P6<sub>3</sub>/mmc Cd(10-11)/F-43m CdSe(110) interface
functional: r2SCAN+rVV10
interface dipole barrier: -0.89 eV

CuAu(101) on MoN(0001) (δ-MoN structure)
functional: r2SCAN+rVV10
Young's contact angle: 63 degrees

AgAuSe2 (P21/c)
functional: DFT-r2SCAN
V<sub>zz</sub>(Au): 20.7 ×10²¹ V/m²
electric field gradient asymmetry η at the gold nucleus: 0.46
abs(C<sub>Q</sub>) for Au: 273 MHz
highest nuclear quadrupole resonance frequency of gold: 141 MHz

TaSb3O8 (Pc)
functional: DFT-r2SCAN
Fröhlich α (holes): 5.19
polaronic binding energy of a hole: 350 meV

Ca<sub>2</sub>Ga<sub>3</sub>PdZn<sub>4</sub> (#115)
functional: DFT-r2SCAN
shear modulus: 19.7 GPa
tensile modulus: 54.0 GPa
A<sub>U</sub>: 1.1

BLa<sub>3</sub>N<sub>2</sub>O<sub>3</sub> (#62), substitutional F impurity at the O site, 4c position, (x, y, z) = (0.47, 0.25, 0.11), growth chemical potentials minimizing the defect's E<sub>form</sub>
functional: r2SCAN with HSE06 band edges
remark: further charges may be stable
ΔH<sub>f</sub> (E<sub>F</sub> = E<sub>VBM</sub> + E<sub>g</sub>/2): -0.90 eV

Br<sub>15</sub>NiZr<sub>6</sub> (#229)
functional: DFT-HSE06
maximum absolute local magnetic moment on Ni (atomic-sphere integration): 0.40 μB
maximum absolute local magnetic moment on Zr (atomic-sphere integration): 0.12 μB

BaTi5O11 (P21/c), La on Ba's site, in the growth that favours it most
functional: r2SCAN with HSE06 band edges
remark: further charges may be stable
ΔH<sub>f</sub> (E<sub>F</sub> = E<sub>VBM</sub> + E<sub>g</sub>/2): -1.20 eV

LuTaO<sub>4</sub> (lutetium tantalate) (#88), native Ta interstitial, optimal growth conditions for forming the defect
functional: r2SCAN with HSE06 band edges
remark: further charges may be stable; From another starting structure this defect rearranged the whole cell, so a lower form exists, its energies are upper limits, and its levels may be wrong
defect formation energy at the valence band maximum (q = +1): 0.57 eV

MnPt<sub>2</sub>Ta (#123)
functional: r2SCAN+SOC
Mn orbital magnetic moment (spin quantization axis along c): 0.042 μB
orbital moment μ<sub>L</sub> of Ta with magnetisation parallel to [110]: -0.059 μB
orbital moment μ<sub>L</sub> of Mn with magnetisation parallel to [110]: 0.015 μB

CuIn2PS2 (I-4m2), Ni on Cu's site
functional: DFT-HSE06
trap level E<sub>t</sub> − E<sub>v</sub> (+1/0): 0.62 eV
trap depth E<sub>c</sub> − E<sub>t</sub> (+1/0): 0.36 eV

AgAuIn<sub>2</sub>Se<sub>4</sub> (#121), 197Au Mössbauer parameters
functional: r2SCAN+rVV10
Au quadrupole splitting: -0.65 mm/s
V<sub>zz</sub>(Au): -6.14 ×10²¹ V/m²
electric field gradient asymmetry η at the gold nucleus: 0.00

CuAuZn (I4mm)
functional: DFT-r2SCAN
V<sub>zz</sub>(Au): -9.76 ×10²¹ V/m²
electric field gradient asymmetry η at the gold nucleus: 0.00

B<sub>4</sub>CaCr<sub>3</sub>O<sub>12</sub> (#155)
functional: DFT-HSE06
calculated E<sub>g</sub>: 0.33 eV

BiEu<sub>4</sub>I<sub>5</sub> (#12)
functional: r2SCAN+U
antiferromagnetic ordering temperature: 10 K
mean-field transition temperature T<sub>MF</sub>: 30 K
Curie-Weiss temperature θ<sub>CW</sub>: -29 K

Ag<sub>4</sub>F<sub>10</sub>Sn (#87)
functional: DFT-r2SCAN
spin-wave stiffness constant D: 137 meV Å²
exchange stiffness: 0.55 pJ/m